Computed values

- wurtzite ZnO (P63mc), Os on Zn's site, charge +3, spin 1/2, about Cs symmetry, nucleus: O with 3 Zn at 1.97 to 2.00 Å and 1 Os at 2.07 Å, 2.07 Å from the atom with the most spin: DD-PBE0 on HSE06 geometries isotropic part of the ¹⁷O hyperfine tensor 2.40 MHz, electron–nuclear dipolar coupling constant T for ¹⁷O (A∥ = A_iso + 2T) -2.59 MHz, ¹⁷O NQCC -2.35 MHz, local spin population from Voronoi analysis 0.015 electrons